Computed values

DFT-PBEsol run on ordered Sr2Si0.5Ge0.5O4 (space group F222, #22) finished: formation energy = -2.84 eV per atom
DFT-r2SCAN run on KNa2LaCl6 (space group R3), Li substituting for Na (site 1 of 2), 1 in 6 finished: lattice constant a = 7.175 Å, lattice constant c = 19.40 Å, mean distance from the doped site to its 6 nearest neighbours = 2.702 Å, change in volume per atom = -1.954 %